Computed values

1. rhombohedral Cs2SrS2O8 in R-3m: DFT (LDA) (remark: without LO-TO splitting) ω_max(Γ) 1134 cm⁻¹